DFT results

Task: estimate the optB88-vdW//rev-vdW-DF2 result for bond scission SiH4* → SiH3* + H* on Ru/Si-terminated CsCl-structure RuSi(110) bearing 2.1 coadsorbed trimethylenemethane per nm² (0.97 nm² cell, tmm: trimethylenemethane) (remark: not checked against measurements; it may split as it lands).
Answer: reaction energy at infinite separation of the adsorbed species -0.16 eV

Q: What does rev-vdW-DF2//r2SCAN+rVV10 give for the reaction N-H* + Al(iBu)3 → N-Al(iBu)2* + isobutane (first ligand exchange) on β-Si3N4(0001) terminated with 6.0 NH2 and 6.0 NH groups per nm² (slab area 1.50 nm² per cell) (remark: not checked against measurements)?
A: The reactant Ead (negative for exothermic adsorption) is -1.59 eV, the reaction energy from separated reactants to separated products is -1.45 eV, the overall reaction energy at the most favourable site found (isolated reactants → isolated products) is -1.70 eV, the ΔE (separated reactants → adsorbed products, before desorption) is -1.74 eV and the volatile by-product desorption energy is 0.29 eV.

Q: What does r2SCAN+rVV10 give for the reaction Si-O + HF → Si-F + H-O of one molecule with one Si-O bond in amorphous Y2Si2O7 (lowest found in a search over such bonds) (remark: barely checked against measurements; a learned potential made the glass; probably about 0.2 eV too low, to judge by coupled cluster on molecules; the search is unsure in glasses with a metal; the molecule may have easier ways to react; the attacked bond doesn't fully break)?
A: The TS energy (relative to the isolated molecule and bare glass) is -0.04 eV.

Task: estimate the HSE06 (relaxed in HSE06) + transition-state theory with r2SCAN prefactors result for one H sitting in an O vacancy of amorphous In-Ti oxide having In:Ti = 5:1 (per-site values, averaged) (remark: a learned potential made the glass; not checked against measurements; in r2SCAN it would probably ionise first at some sites).
Answer: log10 of the jump rate in Hz at 100 °C, lowest-barrier H hop between metal neighbours, charge state +1 -5.4, log10 of the jump rate in Hz at 250 °C, lowest-barrier H hop between metal neighbours, charge state +1 -0.1 and log10 of the jump rate in Hz at 400 °C, lowest-barrier H hop between metal neighbours, charge state +1 2.9